Computed values

Formula; Space group; System; Functional; Remark; Result; observed
Co2Ir2NiCu3; P1; -; LAK; -; calculated band gap 0.00 eV; -
strontium titanium trioxide; P4mm; -; HSEsol; -; calculated band gap 3.23 eV; SrTiO3 (cubic perovskite, Pm-3m): band gap = 3.3 eV (indirect, approximate)
SrPbTi2O6; I-42m; -0.5% biaxial strain in the (001) plane; GGA-PBE; -; hole mass (harmonic mean over directions) 1.004 m_e; -
ScCu2; I4/mmm; -; GGA-PBEsol; -; "lattice constant a 3.254 Å; lattice constant c 8.259 Å; density 6.534 g/cm³; mean distance to the nearest neighbour 2.642 Å"; -
SrPbZr2O6; I-42m; -; MACE-MPA-0 (machine-learned potential); without LO-TO splitting; highest zone-center phonon 758 cm⁻¹; -
barium metatitanate; Amm2; -; GGA-PBEsol; -; formation energy -3.23 eV per atom; BaTiO3 (P4mm): formation enthalpy = -397.6 kcal/mol, or -3.448 eV/atom (298 K)
cubic tricesium antimonide; -; uniaxial strain ∥ [110]: +2.4%; GW (G0W0@PBEsol); -; calculated band gap 1.58 eV; unstrained Cs3Sb (DO3, Fm-3m): band gap = 1.6 eV
TaNbMo2Ni12; Pmm2; -; MACE-MPA-0 (machine-learned potential); -; lowest optical phonon at the zone centre (negative if imaginary) 87.63 cm⁻¹; -
stishovite (SiO2); P42/mnm; -1.2% uniaxial strain along [110]; MACE-MPA-0 (machine-learned potential); -; "energy relative to the unstrained cell 1.956 meV/atom; uniaxial stress, positive in tension -6.508 GPa"; -
Ga2Hf3C4P; R3m; -; GGA-PBEsol; -; density of states within about 0.2 eV of the Fermi level 0.234 states/eV per atom; -
ReO3-type scandium(III) fluoride; -; -; LDA (VWN); -; calculated band gap 5.99 eV; -
HgPbTe2; P4/mmm; -; vdW-DF2; -; elastic Debye temperature 132.2 K; -